crystal & symmetry & functional & result & lab value \\
\hline
L12 Pt3Er & - & r²SCAN & Fermi-level DOS projected onto Er 5d orbitals (per eV per Er atom) 0.24; Fermi-level DOS projected onto Pt 5d orbitals (per eV per Pt atom) 0.76 & - \\
C8H16N2O4 & P21/c & r2SCAN+rVV10 & ΔHf -0.3 eV per atom & - \\
Pr7SiBr12 & R-3 & r2SCAN+rVV10 & mean atoms-in-molecules (AIM) basin volume for Pr 22.4 Å3; mean atoms-in-molecules (AIM) basin volume for Si 33.3 Å3; mean atoms-in-molecules (AIM) basin volume for Br 39.1 Å3 & - \\
CsNaCl2O6 & C2/c & r²SCAN & ΔHf -0.8 eV per atom & - \\
ZnPt5As & P4/mmm & r²SCAN & real part of the dielectric function at 633 nm -9.6; absorptive part ε2 of the complex permittivity for 633 nm light 40 & - \\
Ta2Sr4O9 & Pbcn & HSE06 & theoretical energy band gap 5.7 eV & Ta2Sr4O9 (cubic): band gap = 4.81 eV (powder) \\
SnAu6Mn & C2/m & r²SCAN & unscreened plasma frequency 5.81 eV; rms electron group velocity at EF 8.71 ×10⁵ m/s; ρ0 × λ 13.7 ×10⁻¹⁶ Ω m²; lowest free-carrier plasma energy 5.37 eV; maximum plasma frequency 6.05 eV; ρ0λ along the best axis 12.6 ×10⁻¹⁶ Ω m² & - \\
InCoTi & Cmcm & r²SCAN & volume-normalized absorption cross section of a small nanosphere in water (400–700 nm) 9.2 μm²/μm³; volume-normalized absorption cross section of a small nanosphere in water (700–1350 nm) 4.6 μm²/μm³ & - \\
Au7Pt2 & P-62m & r²SCAN & Fermi-level DOS projected onto Pt 5d orbitals (per eV per Pt atom) 0.55; Fermi-level DOS projected onto Au 5d orbitals (per eV per Au atom) 0.11 & - \\
NaMgRuCl6 & P-31c & r²SCAN & cell volume per atom 23 Å³ per atom & - \\
NbMnCo4 & F-43m & r²SCAN & d(log moment)/d(log volume) 1.04; B 185 GPa & - \\
Al7Ga2V2 & C2/m & r²SCAN & compression modulus 104 GPa & - \\
Pd6FeY & P4/mmm & r²SCAN & saturation magnetization 0.40 T; P(EF) -27 % & - \\
C8H8BrNO2 & P21 & r2SCAN+rVV10 & mean atoms-in-molecules (AIM) basin volume for C 9.3 Å3; mean atoms-in-molecules (AIM) basin volume for H 5.6 Å3; mean atoms-in-molecules (AIM) basin volume for O 15.2 Å3; mean atoms-in-molecules (AIM) basin volume for N 16.8 Å3; mean atoms-in-molecules (AIM) basin volume for Br 35.3 Å3 & - \\
Sr3Fe2CmO8 & Amm2 & r2SCAN+U & electron effective mass m* 0.32 mₑ & - \\
LiTl2CmCl6 & P-1 & r2SCAN+rVV10 & energy above the hull (EAH) 42 meV/atom; cohesive energy 3.79 eV per atom; density 5.42 g/cm³; M_tot 0.00 μB per formula unit; ΔEf with SOC -1.905 eV per atom & - \\
Ga4Rh5La2 & Fmmm & r²SCAN & unscreened plasma frequency 3.26 eV; rms electron group velocity at EF 4.30 ×10⁵ m/s; ρ0 × λ 21.8 ×10⁻¹⁶ Ω m²; lowest free-carrier plasma energy 2.01 eV; maximum plasma frequency 4.72 eV; ρ0λ along the best axis 11.7 ×10⁻¹⁶ Ω m² & - \\
Fe2Pt & C2/m & r²SCAN & worst-axis resistivity scaling figure of merit ρ0 × λ 14.0 ×10⁻¹⁶ Ω m²; degree of transport spin polarisation 73 % & - \\
Ra2NpS6 & P42/nmc & r2SCAN+rVV10 & avg. Bader charge (Ra) 1.54 e; avg. Bader charge (Np) 2.02 e; avg. Bader charge (S) -0.85 e & - \\
C14H12ClNO2 & P-1 & r2SCAN+rVV10 & number of 2p electrons per carbon atom in filled states 2.7; C 2p-band center vs. VBM (occupied states) -5.28 eV; number of 1s electrons per hydrogen atom in filled states 0.6; H 1s-band center vs. VBM (occupied states) -6.16 eV; number of 2p electrons per oxygen atom in filled states 4.5; O 2p-band center vs. VBM (occupied states) -5.03 eV & - \\
Ag5SbSe4 & Immm & r²SCAN & theoretical band gap including spin-orbit coupling 0.00 eV & - \\
FeMg2CaH8 & P-3m1 & r²SCAN & ΔHf -0.4 eV per atom & - \\
SnCrBa2O6 & I4/mmm & r2SCAN+U & number of 5p electrons per barium atom in filled states 5.9; Ba 5p-band center vs. VBM (occupied states) -10.31 eV; number of 3d electrons per chromium atom in filled states 4.0; Cr 3d-band center vs. VBM (occupied states) -2.98 eV; number of 5s electrons per tin atom in filled states 0.6; Sn 5s-band center vs. VBM (occupied states) -7.04 eV & - \\
PuBrF & P4/nmm & r2SCAN+U & first-neighbor distance r(Pu–F) 2.56 Å; first-neighbor distance r(Pu–Br) 3.18 Å & - \\
Ag2Pd3Sr8 & Cmmm & r²SCAN & first-neighbor distance r(Sr–Pd) 3.21 Å; first-neighbor distance r(Sr–Ag) 3.33 Å & - \\
HfMn2Tl3Te6 & C2/m & r2SCAN+rVV10 & avg. Bader charge (Tl) 0.46 e; avg. Bader charge (Mn) 1.01 e; avg. Bader charge (Hf) 1.85 e; avg. Bader charge (Te) -0.87 e & - \\
Ti2CoGa & P4/mmm & r²SCAN & cell volume per atom 15 Å³ per atom & - \\
chinleite-(Nd) (NaNd(SO4)2·H2O) & - & r2SCAN shifted to the HSE06 gap & RI (long-wavelength limit) 1.60; high-frequency dielectric constant 2.57; RI at 589 nm 1.62; static electronic birefringence 0.035; birefringence at 589 nm 0.037; Abbe number Vd 74 & refractive index = 1.62 (at 589 nm, greatest principal value) \\
Pb4SiO4Br4 & P21/c & r²SCAN & energy above the hull (EAH) 0.0 meV/atom; cohesive energy 4.14 eV per atom; density 6.57 g/cm³; ΔEf with SOC -1.538 eV per atom & - \\
wurtz-stannite GaCd2AgSe4 & Pmn21 & r2SCAN+rVV10 & number of 4d electrons per silver atom in filled states 9.9; Ag 4d-band center vs. VBM (occupied states) -2.92 eV; number of 4d electrons per cadmium atom in filled states 10; Cd 4d-band center vs. VBM (occupied states) -8.18 eV; number of 4s electrons per gallium atom in filled states 1.0; Ga 4s-band center vs. VBM (occupied states) -7.61 eV & - \\
CuPt4La2Si3 & P-4m2 & r²SCAN & unscreened Drude plasma energy 4.23 eV; smallest principal value of unscreened ħω_p 2.45 eV; position of the lowest plasmon resonance 14.66 eV; total solar absorptance of an opaque surface 44 %; visible light transmittance of a 10 nm film 32 %; spectral width of the hyperbolic regime 0.00 eV & - \\
NpK2Cl6 & C2/m & r2SCAN+U & opposite-spin valence band edge below the VBM 0.69 eV; absolute difference between majority- and minority-spin CBM energies 0.67 eV & - \\